Computed values

W₂Ta₃Ni (P4/mmm, tetragonal)
functional: hybrid DFT (HSE06)
θ_D from elastic constants: 302.4 K

WCrO₆ (P4/nmm, tetragonal), at 5 GPa
functional: revTPSS
DOS near E_F (about ±0.4 eV): 0.126 states/eV per atom

VPt₂S₆ (R-3, rhombohedral), spins alternating (10-10) planes
functional: mBEEF
remark: doubtful: the gap is so narrow that the bands may be crossed or inverted
theoretical E_gap: 0.09 eV

P2Br3I3 (P-6), at 3 GPa
functional: r²SCAN+rVV10
theoretical E_gap: 0.00 eV